Computed values

[r²SCAN] alpha-Si3N4 (#159), barium-for-silicon substitution, at the 6c position, 4 × N at ⟨d⟩ = 1.74 Å: distance from the Ba atom to its nearest neighbour, N (charge 0) = 2.53 Å, displacement of the Ba atom from the lattice site (charge 0) = 2.30 Å, distance from the Ba atom to its nearest neighbour, N (charge -1) = 2.54 Å, displacement of the Ba atom from the lattice site (charge -1) = 2.31 Å, distance from the Ba atom to its nearest neighbour, N (charge -2) = 2.50 Å, displacement of the Ba atom from the lattice site (charge -2) = 2.34 Å
[HSE06] ScAl7N8 (Cm), Ba on Sc's site, an ordered alloy (remark: this charge state isn't settled): distance from the Ba atom to its nearest neighbour, N (charge +3) = 2.33 Å, displacement of the Ba atom from the lattice site (charge +3) = 0.05 Å